First-principles data

When a C dangling bond (backed by three Si) near the interface of nitrided SiO2 on 4H-SiC(11-20) (0.8 Å on the 4H-SiC side of interface 1) is calculated with DFT-HSE06 (remark: one site in one model; one charge is only metastable; this method failed its lab check), the +1/0 trap level above the valence band edge of 4H-SiC is -0.40 eV, the +1/0 defect level measured down from the conduction-band bottom of 4H-SiC is 3.53 eV, the ε(+1/0) − E_VBM, a-SiO2 is 2.14 eV and the EC − Et (+1/0, a-SiO2) is 5.34 eV.